First-principles data

| compound | symmetry | functional | result |
|---|---|---|---|
| Ni₃Si | I4/mmm | r2SCAN | states at the Fermi level 1.03 per eV per atom |
| Ag7Zn2InSb2 | Cmmm | r2SCAN | interband ε2 (0.5 eV) 115; interband ε2 (0.75 eV) 77; interband ε2 (1 eV) 43; interband ε2 (1.25 eV) 36; interband ε2 (1.5 eV) 29; interband ε2 (2 eV) 21 |